Computed values

Within DFT-PBEsol, CaCl2-type CaBr2 (Pnnm) (-1.2% biaxial strain in the (100) plane) is found to have a min. optical phonon freq. at Γ (imag. as negative) of 38.32 cm⁻¹.
Bi1 Cs2 Pb3 (R-3m) was studied in revPBE, where its min. optical phonon freq. at Γ (imag. as negative) equals -61.96 cm⁻¹.
Mo1 Nb2 V2 W1 (C2/m) was studied in DFT-PBE, where its min. optical phonon freq. at Γ (imag. as negative) equals 144.9 cm⁻¹.
A freestanding sheet of Cl2 Ni1 was studied in DFT-PBEsol, where its min. optical phonon freq. at Γ (imag. as negative) equals 173.8 cm⁻¹.
N2 Si1 Zn1 (R3m) (under biaxial strain of -3% in the (0001) plane) was studied in DFT-PBE, where its min. optical phonon freq. at Γ (imag. as negative) equals 159.5 cm⁻¹.
Bi2Pd (I4/mmm) was studied in DFT (LDA), where its min. optical phonon freq. at Γ (imag. as negative) equals 47.84 cm⁻¹.
Br2 Cs3 I3 Rb2 (I4/mmm) was studied in DFT-PBE, where its min. optical phonon freq. at Γ (imag. as negative) equals 16.12 cm⁻¹.
Within DFT-PBEsol, SnSiO4 (Cmmm) (-1.5% biaxial strain in the (001) plane) is found to have a min. optical phonon freq. at Γ (imag. as negative) of 122.9 cm⁻¹.
A freestanding sheet of S2 V1 (+3% in-plane uniaxial strain perpendicular to the shortest lattice vector, other dimensions fixed) was studied in DFT-PBEsol, where its min. optical phonon freq. at Γ (imag. as negative) equals 235.7 cm⁻¹.
Within PBE+D3(BJ), In2 Se1 (I4/mmm) (in the Ag2Se lattice) is found to have a min. optical phonon freq. at Γ (imag. as negative) of 144.1 cm⁻¹.
Ni1 Sn2 Zn1 (P-3m1) was studied in DFT-PBEsol, where its min. optical phonon freq. at Γ (imag. as negative) equals 121.2 cm⁻¹.
tetragonal LaOBiS2 (uniaxial strain ∥ [110]: +0.75%) was studied in PBE+D3(BJ), where its min. optical phonon freq. at Γ (imag. as negative) equals -54.71 cm⁻¹.
ordered HgS0.5Se0.5 (Cm) was studied in Stillinger-Weber (force field), where its min. optical phonon freq. at Γ (imag. as negative) equals 48.66 cm⁻¹.
Within DFT-PBEsol, cubic perovskite LaAlO3 (+2.25% shear deformation between [001] and [110]) is found to have a min. optical phonon freq. at Γ (imag. as negative) of 138.2 cm⁻¹.
pyrite-type FeTe2 (Pa-3) was studied in MACE-MPA-0 (machine-learned potential), where its min. optical phonon freq. at Γ (imag. as negative) equals 82.84 cm⁻¹.
Ge1 O8 Zr3 (Cm) was studied in rigid-ion Morse (force field), where its min. optical phonon freq. at Γ (imag. as negative) equals -31.20 cm⁻¹.
Within DFT-r2SCAN, Ir1 Si2 (Fm-3m) (uniaxial strain ∥ [001]: -1.2%) is found to have a min. optical phonon freq. at Γ (imag. as negative) of 271.0 cm⁻¹.
Within DFT-PBE, Al3 Cu2 (P-3m1) (under biaxial strain of -1.6% in the (0001) plane) is found to have a min. optical phonon freq. at Γ (imag. as negative) of 130.4 cm⁻¹.
Within PET-OMat-S (machine-learned potential), Mo1 O6 Re1 (P6/mmm) is found to have a min. optical phonon freq. at Γ (imag. as negative) of -136.7 cm⁻¹.
BaLiAgGeSe4 (I-4) (+3% uniaxial strain along [001], other dimensions held) was studied in DFT-PBEsol, where its min. optical phonon freq. at Γ (imag. as negative) equals 37.92 cm⁻¹.
Within WC, Al1 B2 (P6/mmm) (under biaxial strain of +0.75% in the (10-10) plane) is found to have a min. optical phonon freq. at Γ (imag. as negative) of 287.1 cm⁻¹.
ordered Al0.625Ga0.375 (C2/m) was studied in PET-OMAD-S (machine-learned potential) (remark: doubtful), where its min. optical phonon freq. at Γ (imag. as negative) equals 65.23 cm⁻¹.
Within DFT-PBEsol, rock-salt TiC (Fm-3m) (+1% biaxial strain in the (111) plane) is found to have a min. optical phonon freq. at Γ (imag. as negative) of 514.1 cm⁻¹.
wurtzite HgS (P63mc) (on the lattice of CdS) was studied in DFT-PBE, where its min. optical phonon freq. at Γ (imag. as negative) equals 21.55 cm⁻¹.
ordered PbTe0.25Se0.75 (Pm-3m) (uniaxial strain ∥ [111]: -3.6%) was studied in PET-MAD-S 1.6 (machine-learned potential), where its min. optical phonon freq. at Γ (imag. as negative) equals -38.51 cm⁻¹.
Within DFT-PBEsol, Al2 Cu1 Ni1 (P3m1) is found to have a min. optical phonon freq. at Γ (imag. as negative) of 99.93 cm⁻¹.
Within DFT-PBE, cubic perovskite BaTiO3 is found to have a min. optical phonon freq. at Γ (imag. as negative) of -249.5 cm⁻¹ and an average high-frequency dielectric constant of 6.802. In experiments on BaTiO3 (P4mm), the electronic permittivity is 5.8 (square of refractive index).
Within DFT-PBE, Nb1 O4 W1 (Cmmm) (under biaxial strain of +2% in the (001) plane) is found to have a min. optical phonon freq. at Γ (imag. as negative) of 148.9 cm⁻¹.
B3 BeS (uniaxial strain ∥ [001]: -2%) was studied in DFT-PBE, where its min. optical phonon freq. at Γ (imag. as negative) equals 562.0 cm⁻¹, its average high-frequency dielectric constant equals 5.279, its static refractive index n(0) averaged over directions equals 2.297 and its signed birefringence (nε − nω) equals -0.018.
Within MACE-MPA-0 (machine-learned potential), Ta2ZrSi6 (C222) is found to have a min. optical phonon freq. at Γ (imag. as negative) of 115.8 cm⁻¹.
α-Ti (P63/mmc) (+3.6% shear strain between [0001] and [1-100]) was studied in DFT-r2SCAN, where its min. optical phonon freq. at Γ (imag. as negative) equals 143.4 cm⁻¹.
Fe2CoPd (P4/mmm) (-1.5% biaxial strain in the (001) plane) was studied in DFT-PBE, where its min. optical phonon freq. at Γ (imag. as negative) equals 112.7 cm⁻¹.